We ran Boltzmann transport at a constant relaxation time (r²SCAN's bands fitted to HSE06's, with spin-orbit coupling) on zinc telluride (ZnTe) (temperature: 900, bands: hse06, doping: 20) and found that its constant-relaxation-time thermoelectric power for 10²⁰ electrons/cm³ at 900 K is -179 μV/K, its electron conductivity effective mass m*_c (n = 10²⁰ cm⁻³, T = 900 K) is 0.22 m_0, its complexity factor N_v*K* at an electron doping level of 10²⁰ cm⁻³ and T = 900 K is 4.2, its (S²σ)_max for electron doping (CRTA, τ = 10 fs, T = 900 K) is 85.3 μW/(cm K²), its (S²σ)_max for electron doping along the highest-PF axis (CRTA, τ = 10 fs, T = 900 K) is 85.3 μW/(cm K²) and its ratio of the maximum n-type power factor along the best axis to the worst-axis power factor at the same carrier concentration and 900 K is 1.0.